Computed values

Compound & Theory & Result \\
\hline
P$\bar{3}$m1 HfS$_{2}$ (0001) on a Pnma CuSbS$_{2}$ (001) substrate, coincidence cell 2 & r²SCAN+rVV10 with HSE06 band edges & valence offset (film less substrate) -0.844 eV; conduction offset (film less substrate) -0.637 eV \\
Fd$\bar{3}$m Si (100) with a Pa$\bar{3}$ PtP$_{2}$ (100) overlayer & r²SCAN+rVV10 & work of separation 2.19 J/m²; shortest distance across 2.26 Å; interface dipole 0.725 eV \\